Relaxed structures from a DFT study of an O vacancy near the interface of orthorhombic HfO2(100) on amorphous SiO2

They can include metastable forms and reference structures, such as a clean host or a free molecule. Learned potentials proposed many of the starting structures, and made any amorphous part.

A periodic cell (Hf50O173Si37, charge -2), relaxed in r2SCAN:
260
Lattice="11.2608 0 0 0.0512 11.2991 0 0 0 25.829" pbc="T T T"
O 9.628 7.985 0.013
O 11.149 10.247 0.046
O 6.675 1.095 0.115
O 2.85 6.048 0.083
O 9.238 1.86 0.19
O 4.901 7.684 0.208
O 0.334 6.779 0.297
O 7.22 8.848 0.297
O 2.444 10.96 0.333
O 4.845 4.153 0.404
Hf 2.41 1.861 0.9
Hf 9.066 4.099 0.906
Hf 1.084 4.975 0.947
Hf 3.531 9.332 1.088
Hf 4.593 5.902 1.231
Hf 11.247 8.585 1.179
Hf 6.804 10.717 1.236
Hf 5.872 2.793 1.323
Hf 10.405 0.625 1.416
Hf 8.191 7.372 1.406
O 8.75 10.699 1.735
O 4.224 1.583 1.755
O 10.858 3.662 1.804
O 6.535 6.175 1.845
O 1.849 8.421 1.877
O 0.95 1.077 2.435
O 7.676 3.306 2.377
O 2.014 3.384 2.406
O 5.338 10.038 2.384
O 9.905 7.887 2.549
O 3.205 5.551 2.598
O 8.854 5.575 2.555
O 4.149 7.875 2.638
O 6.466 1.014 2.697
O 10.989 10.192 2.667
O 0.72 6.089 2.922
O 5.301 3.956 3.023
O 7.5 8.585 3.014
O 3.024 10.653 2.981
O 9.762 1.618 3.091
Hf 4.609 0.497 3.588
Hf 0.276 2.822 3.586
Hf 7.034 5.076 3.619
Hf 2.423 7.282 3.602
Hf 9.253 9.636 3.715
Hf 7.922 1.796 4.002
Hf 3.428 4.041 3.977
Hf 10.268 6.258 4.007
Hf 5.645 8.534 3.954
Hf 1.268 10.825 3.964
O 3.479 1.94 4.42
O 10.307 4.196 4.494
O 5.805 6.467 4.453
O 1.257 8.727 4.484
O 8.071 11.035 4.498
O 0.513 1.269 5.007
O 7.284 3.538 5.026
O 9.542 8.053 5.045
O 5.052 10.291 4.989
O 2.75 5.778 5.064
O 1.676 3.517 5.173
O 8.447 5.782 5.192
O 3.935 8.019 5.24
O 10.693 10.316 5.25
O 6.155 1.267 5.264
O 9.134 1.984 5.743
O 4.656 4.214 5.685
O 0.186 6.484 5.705
O 6.93 8.756 5.679
O 2.469 11.013 5.695
Hf 2.31 1.778 6.253
Hf 9.091 4.044 6.283
Hf 4.572 6.285 6.258
Hf 0.084 8.572 6.263
Hf 6.84 10.831 6.254
Hf 10.344 0.61 6.615
Hf 5.846 2.844 6.634
Hf 1.371 5.08 6.628
Hf 8.102 7.366 6.595
Hf 3.642 9.607 6.601
O 4.138 1.663 7.127
O 10.919 3.908 7.145
O 6.414 6.164 7.088
O 1.916 8.488 7.126
O 8.665 10.728 7.129
O 0.874 1.086 7.586
O 3.147 5.615 7.624
O 9.888 7.887 7.631
O 5.412 10.156 7.598
O 7.639 3.381 7.677
O 2.021 3.335 7.846
O 8.761 5.629 7.827
O 4.28 7.899 7.843
O 11.016 10.137 7.818
O 6.544 1.118 7.896
O 0.782 6.186 8.334
O 7.515 8.483 8.331
O 9.772 1.676 8.41
O 5.253 3.893 8.355
O 3.088 10.703 8.374
Hf 4.777 0.587 8.903
Hf 6.937 5.132 8.896
Hf 2.532 7.325 8.873
Hf 9.195 9.667 8.866
Hf 0.251 2.834 8.95
Hf 10.211 6.33 9.202
Hf 1.248 10.7 9.153
Hf 7.946 1.873 9.319
Hf 5.697 8.606 9.282
Hf 3.406 3.951 9.355
O 5.718 6.522 9.667
O 1.22 8.655 9.669
O 10.276 4.268 9.764
O 3.539 1.842 9.902
O 8.196 11.157 9.876
O 0.593 1.111 10.104
O 2.802 5.761 10.175
O 9.574 8.1 10.229
O 5.199 10.385 10.174
O 7.363 3.646 10.366
O 8.397 5.912 10.405
O 10.655 10.288 10.364
O 1.652 3.391 10.509
O 3.883 8.097 10.547
O 6.193 1.403 10.556
O 4.768 4.175 10.913
O 6.977 8.863 10.959
O 9.196 2.17 11.149
O 11.222 6.482 11.061
O 2.258 10.684 11.185
Hf 2.182 1.522 11.434
Hf 4.451 6.23 11.41
Hf 0.095 8.565 11.403
Hf 9.101 4.25 11.491
Hf 6.721 10.889 11.612
Hf 10.068 0.41 11.699
Hf 8.195 7.487 11.851
Hf 6.012 3.01 12.08
O 6.369 6.255 12.147
O 1.772 7.824 12.296
Hf 1.282 5.635 12.412
Hf 3.308 9.255 12.359
O 10.926 4.155 12.504
O 8.49 11.005 12.484
O 0.382 1.572 12.614
O 3.211 5.296 12.719
O 3.491 1.211 12.876
O 9.868 8.153 12.883
O 11.025 10.262 12.949
O 8.809 5.786 13.011
O 5.011 10.362 12.961
O 6.109 1.182 13.07
O 7.611 3.733 13.199
O 4.557 7.59 13.176
Si 0.314 2.975 13.418
O 1.852 3.522 13.446
O 4.802 3.547 13.522
O 7.208 8.19 13.529
Si 6.063 7.089 13.573
Si 4.724 0.543 13.685
Si 10.305 9.252 14.023
O 2.606 9.749 14.145
Si 3.386 4.012 14.165
Si 7.883 5.078 14.174
O 1.007 6.003 14.321
O 6.516 5.898 14.61
O 10.629 2.789 14.669
O 0.271 8.699 14.904
O 9.12 9.574 15.069
O 3.416 5.317 15.158
O 4.593 0.675 15.292
O 3.187 2.852 15.374
Si 1.786 9.079 15.36
O 8.738 4.959 15.541
Si 2.094 6.154 15.537
O 2.491 7.698 15.805
O 11.181 0.636 15.996
Si 4.221 1.993 16.235
Si 10.621 2.152 16.168
O 5.593 2.81 16.528
O 9.439 7.363 16.508
Si 9.09 8.957 16.592
O 9.119 2.121 16.683
O 1.599 10.035 16.664
Si 9.511 5.742 16.782
O 1.516 5.525 16.902
O 0.338 3.126 17.003
Si 0.258 10.817 17.138
O 7.629 9.154 17.305
O 10.269 9.781 17.368
Si 0.251 4.685 17.46
O 3.581 1.624 17.713
Si 6.404 3.211 17.896
O 6.304 4.846 18.1
Si 8.462 2.185 18.212
O 8.799 5.469 18.204
O 0.405 0.375 18.496
O 8.002 0.587 18.489
Si 6.955 8.82 18.769
Si 7.398 5.68 18.955
O 7.146 7.253 18.979
O 5.528 2.608 19.148
O 0.421 4.672 19.077
O 5.353 9.014 19.112
Si 4.103 1.881 19.24
O 9.366 2.689 19.359
O 1.184 7.096 19.645
O 0.849 9.677 19.947
O 7.7 9.715 19.881
Si 8.348 11.21 19.916
O 4.317 0.471 19.998
Si 0.158 11.125 19.985
Si 1.025 5.586 20.226
O 3.201 2.736 20.315
O 9.878 10.947 20.309
O 7.447 5.199 20.488
Si 1.522 8.383 20.559
O 3.113 8.623 20.567
Si 4.71 8.79 20.597
O 2.483 5.154 20.774
O 0.758 0.724 21.144
O 7.663 0.753 21.136
O 4.979 4.507 21.108
Si 3.469 4.009 21.308
O 5.334 7.485 21.332
Si 4.495 0.206 21.59
Si 6.489 4.655 21.649
O 0.096 5.652 21.562
O 5.071 9.987 21.638
O 0.849 8.122 22.026
O 7.089 3.255 22.151
O 3.081 0.358 22.311
Si 7.046 1.659 22.276
O 5.491 1.207 22.383
Si 1.547 0.752 22.526
Si 0.359 6.735 22.735
O 3.299 3.78 22.929
O 6.406 5.717 22.887
Si 5.475 7.041 22.877
O 1.357 2.215 23.183
O 4.045 6.808 23.582
O 1.085 10.954 23.626
O 7.897 1.392 23.658
O 1.567 6.354 23.733
O 10.291 6.789 23.651
O 6.21 8.216 23.75
Si 2.524 2.928 24.076
Si 2.772 7.029 24.589
O 3.35 1.822 24.905
O 2.603 8.541 25.143
Si 7.853 1.918 25.16
Si 10.129 6.441 25.233
Si 5.863 8.7 25.229
Si 1.111 11.098 25.213
O 1.883 3.621 25.465
O 10.633 4.794 25.484
O 7.403 3.424 25.565
O 5.194 10.129 25.598
O 0.576 1.268 25.756
O 8.588 5.886 25.789

A periodic cell (Hf50O173Si37, charge -2), relaxed in r2SCAN:
260
Lattice="11.2608 0 0 0.0512 11.2991 0 0 0 25.829" pbc="T T T"
O 11.154 10.245 0.022
O 6.683 1.095 0.144
O 2.868 6.037 0.128
O 9.249 1.885 0.238
O 4.918 7.675 0.217
O 0.339 6.772 0.308
O 7.229 8.859 0.284
O 4.848 4.153 0.418
O 2.44 10.941 0.36
Hf 2.408 1.854 0.927
Hf 9.071 4.11 0.931
Hf 1.092 4.967 0.956
Hf 3.532 9.319 1.098
Hf 11.25 8.589 1.167
Hf 5.871 2.799 1.348
Hf 4.607 5.896 1.265
Hf 6.804 10.712 1.26
Hf 10.416 0.625 1.424
Hf 8.197 7.381 1.394
O 8.755 10.706 1.738
O 4.223 1.59 1.775
O 10.863 3.67 1.821
O 6.552 6.181 1.851
O 1.844 8.42 1.883
O 0.951 1.086 2.444
O 7.677 3.314 2.401
O 2.015 3.391 2.416
O 5.33 10.045 2.403
O 9.902 7.898 2.537
O 3.209 5.56 2.629
O 8.86 5.584 2.557
O 4.147 7.878 2.642
O 6.463 1.018 2.715
O 10.995 10.194 2.662
O 0.72 6.093 2.932
O 5.298 3.979 3.03
O 7.494 8.603 3.001
O 3.02 10.658 3.001
O 9.764 1.616 3.102
Hf 4.603 0.505 3.605
Hf 0.27 2.832 3.602
Hf 7.038 5.089 3.632
Hf 2.418 7.292 3.612
Hf 9.25 9.648 3.712
Hf 7.923 1.802 4.015
Hf 3.421 4.052 3.998
Hf 10.267 6.271 4.009
Hf 5.642 8.546 3.963
Hf 1.263 10.83 3.975
O 3.475 1.951 4.435
O 10.296 4.207 4.499
O 5.799 6.48 4.456
O 1.245 8.737 4.489
O 8.063 11.039 4.506
O 0.507 1.279 5.017
O 7.274 3.548 5.037
O 9.532 8.066 5.04
O 5.043 10.302 5.007
O 2.738 5.793 5.087
O 1.665 3.531 5.181
O 8.439 5.795 5.191
O 3.926 8.034 5.238
O 6.149 1.277 5.278
O 10.683 10.328 5.251
O 4.647 4.228 5.697
O 0.171 6.496 5.712
O 6.919 8.769 5.681
O 2.455 11.025 5.708
O 9.127 1.996 5.751
Hf 2.295 1.79 6.265
Hf 9.074 4.057 6.287
Hf 4.559 6.303 6.267
Hf 0.072 8.588 6.27
Hf 6.828 10.844 6.269
Hf 10.336 0.619 6.625
Hf 5.834 2.853 6.647
Hf 1.358 5.097 6.64
Hf 8.091 7.38 6.597
Hf 3.632 9.622 6.61
O 4.121 1.677 7.142
O 10.902 3.927 7.148
O 6.404 6.176 7.086
O 1.909 8.489 7.12
O 8.655 10.745 7.136
O 0.859 1.106 7.601
O 3.14 5.625 7.648
O 9.874 7.902 7.629
O 5.398 10.175 7.617
O 7.623 3.393 7.685
O 2.003 3.351 7.846
O 8.745 5.641 7.819
O 4.269 7.914 7.834
O 11.013 10.155 7.825
O 6.519 1.131 7.911
O 0.764 6.2 8.339
O 7.504 8.499 8.329
O 9.753 1.687 8.416
O 5.235 3.906 8.362
O 3.069 10.717 8.385
Hf 4.744 0.618 8.931
Hf 0.225 2.857 8.949
Hf 6.92 5.147 8.898
Hf 2.514 7.36 8.873
Hf 9.189 9.684 8.87
Hf 10.184 6.341 9.197
Hf 1.237 10.743 9.189
Hf 7.926 1.881 9.33
Hf 3.382 3.994 9.344
Hf 5.682 8.634 9.279
O 5.687 6.539 9.648
O 1.202 8.682 9.662
O 10.233 4.271 9.768
O 3.487 1.888 9.916
O 8.176 11.165 9.886
O 0.586 1.167 10.126
O 2.753 5.797 10.198
O 9.56 8.113 10.222
O 5.168 10.403 10.192
O 7.325 3.658 10.369
O 8.371 5.925 10.393
O 10.645 10.306 10.365
O 1.598 3.49 10.505
O 3.866 8.131 10.518
O 6.152 1.415 10.556
O 4.726 4.212 10.912
O 6.953 8.878 10.955
O 11.183 6.472 11.051
O 9.147 2.16 11.157
O 2.225 10.726 11.199
Hf 4.434 6.282 11.393
Hf 0.095 8.562 11.407
Hf 2.146 1.613 11.484
Hf 9.06 4.248 11.494
Hf 6.696 10.9 11.625
Hf 10.032 0.398 11.713
Hf 8.189 7.506 11.838
Hf 5.948 3.024 12.074
O 6.352 6.31 12.12
Hf 1.285 5.53 12.264
O 1.776 7.821 12.252
Hf 3.284 9.295 12.351
O 10.851 4.095 12.547
O 8.467 10.982 12.498
O 0.303 1.533 12.64
O 3.224 5.357 12.731
O 3.498 1.189 12.857
O 9.857 8.134 12.877
O 11.046 10.219 12.939
O 8.745 5.791 12.994
O 5.013 10.381 13.006
O 6.114 1.207 13.071
O 4.543 7.645 13.137
O 1.905 3.398 13.156
O 7.534 3.75 13.18
Si 0.333 2.949 13.425
O 4.744 3.558 13.535
Si 6.04 7.152 13.539
O 7.209 8.222 13.53
Si 4.733 0.579 13.701
Si 10.347 9.205 14.022
Si 3.3 4.065 14.111
Si 7.778 5.103 14.135
O 1.014 5.757 14.215
O 2.623 9.636 14.174
O 6.409 5.931 14.569
O 10.976 2.782 14.856
O 0.298 8.55 14.862
O 9.188 9.631 15.06
O 4.61 0.818 15.303
O 2.996 2.854 15.288
Si 2.265 5.783 15.314
Si 1.849 8.79 15.312
O 8.592 4.99 15.509
O 2.595 7.372 15.552
O 0.403 0.45 15.958
Si 4.091 2.122 16.195
Si 11.052 1.939 16.254
O 9.318 7.408 16.422
O 5.26 3.223 16.453
Si 9.114 9.015 16.579
Si 9.343 5.809 16.701
O 1.71 9.606 16.724
O 9.594 1.726 16.808
O 2.038 5.178 16.826
O 10.816 5.214 16.777
Si 0.487 10.602 17.119
O 0.746 2.853 17.188
O 7.685 9.258 17.346
O 10.362 9.744 17.337
O 7.647 3.093 17.479
Si 0.766 4.434 17.489
O 3.573 1.685 17.704
Si 6.175 3.568 17.744
O 6.165 5.164 18.131
O 8.754 5.558 18.169
Si 8.881 2.251 18.268
O 0.681 0.152 18.482
O 7.993 0.783 18.551
Si 7.022 8.94 18.817
O 5.527 2.79 19.018
Si 7.394 5.82 18.972
O 0.773 4.566 19.101
O 7.296 7.402 19.142
O 5.403 9.068 19.11
Si 4.158 1.973 19.205
O 1.343 7.049 19.661
Si 8.336 0.051 19.917
O 7.718 9.87 19.926
O 4.479 0.591 19.978
Si 0.237 11.046 19.965
O 0.644 9.503 20.062
O 9.942 11.12 20.211
O 3.254 2.786 20.318
Si 1.206 5.554 20.267
O 7.495 5.194 20.453
O 3.118 8.816 20.516
Si 1.577 8.347 20.592
Si 4.728 8.873 20.584
O 2.643 5.214 20.915
O 0.892 0.628 21.109
O 7.817 0.877 21.2
O 5.089 4.441 21.178
O 5.255 7.531 21.331
Si 3.571 3.995 21.377
O 0.188 5.59 21.544
Si 4.601 0.292 21.57
O 5.147 10.062 21.611
Si 6.591 4.694 21.677
O 1.026 8.008 22.09
O 7.243 3.338 22.241
O 3.189 0.431 22.299
Si 7.144 1.737 22.332
O 5.586 1.293 22.38
Si 1.636 0.739 22.512
Si 0.439 6.642 22.758
O 6.478 5.816 22.854
Si 5.467 7.081 22.868
O 3.38 3.73 22.983
O 1.393 2.204 23.157
O 10.345 6.738 23.636
O 4.066 6.766 23.602
O 1.184 10.946 23.623
O 7.949 1.406 23.717
O 6.17 8.275 23.736
O 1.6 6.232 23.798
Si 2.544 2.898 24.098
Si 2.794 6.987 24.614
O 3.341 1.778 24.931
O 2.613 8.506 25.143
Si 7.865 1.927 25.214
Si 10.146 6.429 25.229
Si 5.857 8.712 25.237
Si 1.131 11.095 25.212
O 1.896 3.604 25.475
O 10.641 4.782 25.496
O 7.401 3.431 25.6
O 5.185 10.133 25.627
O 0.582 1.262 25.753
O 8.6 5.886 25.786
O 9.64 7.981 25.816

A periodic cell (Hf50O173Si37), relaxed in r2SCAN:
260
Lattice="11.2608 0 0 0.0512 11.2991 0 0 0 25.829" pbc="T T T"
O 9.636 7.987 0.012
O 11.188 10.236 0.019
O 6.71 1.085 0.097
O 2.856 6.048 0.067
O 9.272 1.882 0.214
O 4.896 7.685 0.186
O 0.344 6.779 0.291
O 7.222 8.851 0.287
O 4.843 4.147 0.415
O 2.48 10.97 0.375
Hf 2.424 1.866 0.909
Hf 9.077 4.112 0.935
Hf 1.09 4.982 0.964
Hf 3.545 9.341 1.129
Hf 4.598 5.907 1.229
Hf 11.266 8.585 1.173
Hf 6.823 10.719 1.248
Hf 5.883 2.797 1.337
Hf 10.433 0.621 1.414
Hf 8.195 7.381 1.413
O 8.772 10.7 1.729
O 4.239 1.579 1.751
O 10.874 3.68 1.819
O 6.534 6.182 1.855
O 1.861 8.417 1.895
O 0.97 1.083 2.432
O 7.689 3.309 2.393
O 2.029 3.386 2.411
O 5.351 10.039 2.397
O 9.918 7.891 2.547
O 3.214 5.553 2.602
O 8.858 5.584 2.566
O 4.165 7.872 2.648
O 6.483 1.016 2.696
O 11.011 10.193 2.663
O 0.731 6.092 2.928
O 5.311 3.949 3.035
O 7.509 8.597 3.016
O 3.041 10.646 2.999
O 9.782 1.615 3.091
Hf 4.627 0.5 3.598
Hf 0.287 2.824 3.595
Hf 7.039 5.078 3.63
Hf 2.434 7.282 3.613
Hf 9.27 9.64 3.714
Hf 7.941 1.795 4.009
Hf 3.438 4.041 3.985
Hf 10.277 6.263 4.012
Hf 5.657 8.536 3.966
Hf 1.281 10.824 3.972
O 3.49 1.938 4.429
O 10.316 4.198 4.502
O 5.814 6.469 4.472
O 1.272 8.73 4.498
O 8.084 11.035 4.505
O 0.528 1.268 5.014
O 7.296 3.537 5.037
O 9.553 8.056 5.048
O 5.062 10.294 5.001
O 2.762 5.779 5.084
O 1.687 3.518 5.187
O 8.454 5.785 5.199
O 6.164 1.268 5.27
O 3.947 8.022 5.255
O 10.704 10.317 5.253
O 4.665 4.215 5.7
O 0.195 6.481 5.716
O 6.939 8.76 5.69
O 2.474 11.012 5.715
O 9.149 1.984 5.752
Hf 2.318 1.776 6.261
Hf 9.101 4.044 6.281
Hf 4.577 6.284 6.269
Hf 0.099 8.572 6.265
Hf 6.849 10.832 6.261
Hf 10.358 0.606 6.618
Hf 5.853 2.841 6.638
Hf 1.38 5.08 6.641
Hf 8.108 7.369 6.594
Hf 3.65 9.608 6.611
O 4.143 1.664 7.147
O 6.417 6.17 7.104
O 1.93 8.476 7.141
O 8.676 10.733 7.145
O 10.93 3.911 7.157
O 0.881 1.091 7.606
O 9.893 7.89 7.633
O 5.416 10.161 7.612
O 7.644 3.38 7.686
O 3.162 5.608 7.671
O 8.763 5.627 7.824
O 11.039 10.136 7.824
O 6.551 1.111 7.908
O 2.031 3.332 7.87
O 4.286 7.902 7.865
O 0.793 6.191 8.348
O 7.524 8.487 8.348
O 9.786 1.671 8.426
O 5.257 3.885 8.374
O 3.095 10.704 8.403
Hf 4.774 0.596 8.915
Hf 6.938 5.133 8.889
Hf 2.537 7.335 8.882
Hf 9.215 9.663 8.863
Hf 0.256 2.832 8.953
Hf 10.205 6.332 9.18
Hf 1.255 10.711 9.176
Hf 7.953 1.872 9.31
Hf 5.702 8.615 9.285
Hf 3.408 3.966 9.364
O 5.713 6.518 9.685
O 1.239 8.662 9.681
O 10.271 4.262 9.762
O 3.526 1.853 9.949
O 8.237 11.16 9.919
O 0.622 1.129 10.145
O 9.585 8.092 10.229
O 5.225 10.393 10.184
O 2.769 5.777 10.252
O 7.367 3.647 10.37
O 8.396 5.911 10.401
O 10.679 10.273 10.362
O 1.634 3.458 10.545
O 6.199 1.404 10.551
O 3.905 8.112 10.59
O 4.771 4.178 10.927
O 11.22 6.459 11.04
O 6.975 8.854 10.983
O 9.186 2.165 11.158
O 2.261 10.674 11.26
Hf 4.487 6.25 11.419
Hf 0.117 8.539 11.404
Hf 2.199 1.525 11.486
Hf 9.107 4.245 11.472
Hf 6.734 10.878 11.615
Hf 10.04 0.389 11.671
Hf 8.201 7.481 11.838
Hf 6.032 2.998 12.042
Hf 1.355 5.518 12.196
O 6.394 6.243 12.171
O 1.787 7.773 12.277
Hf 3.299 9.217 12.432
O 10.919 4.11 12.496
O 8.502 10.973 12.515
O 0.314 1.526 12.683
O 3.283 5.28 12.761
O 3.494 1.148 12.933
O 9.856 8.152 12.87
O 11.054 10.248 12.946
O 6.142 1.169 13.046
O 8.821 5.774 13.017
O 5.02 10.342 13.034
O 1.959 3.402 13.207
O 7.622 3.71 13.211
O 4.58 7.578 13.197
Si 0.398 2.977 13.359
O 4.845 3.491 13.541
Si 6.083 7.091 13.588
O 7.239 8.174 13.561
Si 4.776 0.548 13.704
Si 10.278 9.263 13.986
Si 3.407 4.009 14.066
Si 7.861 5.074 14.14
O 0.972 5.794 14.163
O 2.635 9.454 14.31
O 6.508 5.886 14.628
O 11.048 2.949 14.842
O 0.169 8.66 14.939
O 9.096 9.668 15.025
O 3.339 5.225 15.187
O 4.733 0.801 15.322
O 3.08 2.806 15.273
Si 1.899 5.865 15.486
Si 1.696 8.838 15.457
O 8.693 4.952 15.553
Si 10.572 1.915 15.928
O 0.148 0.576 16.024
O 8.982 1.583 16.044
O 2.112 7.376 16.027
Si 4.19 2.11 16.169
O 9.316 7.432 16.446
O 5.408 3.187 16.474
Si 9.022 9.038 16.523
O 1.244 4.894 16.675
Si 9.336 5.845 16.772
O 1.573 9.822 16.771
Si 0.302 10.708 17.187
O 10.446 2.919 17.348
O 7.568 9.259 17.255
O 10.191 9.831 17.354
Si 8.804 2.204 17.538
Si 11.166 4.624 17.501
O 3.645 1.71 17.685
O 7.704 3.295 17.705
Si 6.13 3.703 17.81
O 6.129 5.291 18.166
O 8.675 5.649 18.237
O 0.395 0.305 18.537
O 8.754 1.064 18.622
Si 6.927 9.039 18.749
O 5.559 2.844 19.05
O 0.216 4.522 19.091
Si 7.331 5.974 19.063
O 5.32 8.998 19.054
Si 4.197 1.971 19.197
O 7.377 7.57 19.236
O 1.026 6.944 19.554
O 7.492 10.26 19.653
Si 8.48 0.148 19.941
O 4.575 0.584 19.923
O 0.872 9.542 19.853
Si 0.216 10.982 20.02
Si 0.895 5.467 20.22
O 3.254 2.737 20.284
O 3.077 8.373 20.4
O 9.922 10.798 20.376
O 7.376 5.263 20.501
Si 1.481 8.21 20.463
Si 4.64 8.708 20.519
O 2.373 5.058 20.697
O 7.97 1.155 21.066
O 4.909 4.596 21.102
O 0.803 0.597 21.158
Si 3.429 4.011 21.305
O 5.346 7.481 21.301
Si 4.577 0.217 21.51
O 4.887 9.938 21.537
O 11.283 5.55 21.583
Si 6.405 4.737 21.686
O 0.819 8.009 21.933
O 3.177 0.547 22.191
O 6.982 3.332 22.19
O 5.706 1.022 22.334
Si 7.142 1.746 22.303
Si 1.627 0.753 22.529
Si 0.328 6.669 22.738
O 3.264 3.785 22.912
O 6.355 5.782 22.922
Si 5.431 7.114 22.882
O 1.337 2.216 23.143
O 3.986 6.886 23.537
O 10.268 6.77 23.648
O 1.266 10.93 23.631
O 7.995 1.482 23.66
O 1.553 6.34 23.722
O 6.165 8.302 23.723
Si 2.49 2.931 24.077
Si 2.739 7.052 24.598
O 3.325 1.813 24.872
Si 7.89 1.938 25.192
Si 10.126 6.44 25.246
O 2.56 8.555 25.162
Si 5.853 8.725 25.237
Si 1.173 11.081 25.224
O 1.871 3.625 25.458
O 10.634 4.797 25.493
O 7.413 3.434 25.588
O 5.187 10.146 25.626
O 0.605 1.252 25.737
O 8.588 5.889 25.801
